First-principles data

Within r²SCAN+rVV10, the (010) surface of TaB [Cmcm] is found to have a WF of 4.89 eV. Experiment gives TaB (Cmcm) a work function of 2.9 eV.

The (20-3) surface of Ag4Al7 [C2/m] was studied in r²SCAN, where its WF equals 4.27 eV.

The (211) surface of Ti2TcOs [Fm-3m] was studied in r²SCAN, where its WF equals 4.00 eV.

the SrLaAuSi$_{3}$ (012) surface [Fmmm] was studied in r²SCAN, where its WF equals 3.46 eV.

the Mg$_{3}$Au$_{6}$In (010) surface [P2$_{1}$/m] was studied in r²SCAN, where its WF equals 4.41 eV.

Within r²SCAN, the (110) surface of Nb4Ru [C2/m] is found to have a WF of 4.03 eV.

the ThUC$_{2}$ (10-14) surface [R-3m] was studied in r²SCAN, where its WF equals 2.13 eV.

Within r²SCAN, the HfTiAs (210) surface [Pnma] is found to have a WF of 3.71 eV.

the hcp technetium (20-21) surface [P6$_{3}$/mmc] was studied in r²SCAN, where its WF equals 4.66 eV. In the lab, Tc (P63/mmc) shows a work function of 4.88 eV (polycrystal).

the La$_{2}$Co (20-1) surface [C2/m] (treated as non-magnetic) was studied in r²SCAN, where its WF equals 2.76 eV.

Within r²SCAN, the ScPd$_{4}$Au$_{4}$ (301) surface [I4/mmm] is found to have a WF of 4.76 eV.

the TaRhP (110) surface [Pnma] was studied in r²SCAN, where its WF equals 4.50 eV.

The (10-13) surface of LaScPt2Ge2 [P-3m1] was studied in r²SCAN, where its WF equals 3.28 eV.

The (001) surface of Pt5Se4 [P21/c] was studied in r²SCAN, where its WF equals 5.33 eV.

Within r²SCAN, the (221) surface of Ni5InAl2 [Cmmm] (no spin) is found to have a WF of 4.76 eV.

Within r²SCAN, the Ta$_{7}$Nb (100) surface [I4/mmm] is found to have a WF of 4.81 eV.

the Fe$_{7}$Al$_{12}$ (101) surface [P-1] was studied in r²SCAN, where its WF equals 4.18 eV.

the Pt$_{5}$Zn$_{6}$ (100) surface [Immm] was studied in r²SCAN, where its WF equals 4.82 eV.

Within r²SCAN, the YAgSnSb (102) surface [P4/nmm] is found to have a WF of 4.11 eV.

Within r²SCAN, the TiNb$_{2}$C$_{2}$ (11-1) surface [C2/c] is found to have a WF of 3.42 eV.

the BiPtS (110) surface [P2$_{1}$3] was studied in r²SCAN, where its WF equals 4.95 eV.

Within r²SCAN+rVV10, the (301) surface of HfZr4O [C2/c] is found to have a WF of 3.20 eV.

The (321) surface of V6MnSi [Pm-3] was studied in r²SCAN, where its WF equals 3.98 eV.

the hexagonal close-packed zirconium (10-11) surface was studied in r²SCAN+rVV10, where its WF equals 3.92 eV. In experiments on Zr (P63/mmc), the work function is 4.2 eV.